## tetragonal WSi₂ in I4/mmm
DFT-r2SCAN results
polarization-dependent reflectance difference (350 nm): 15 points